DFT results

Calculations on the gas-phase ion-pair formation e⁻ + GeMe(SiH3) → GeMe⁺ + SiH3⁻ + e⁻ with PBE0-D3(BJ)//ωB97X-D3(BJ) (remark: not checked against measurements) yield a thermochemical threshold energy at 0 K of 8.07 eV.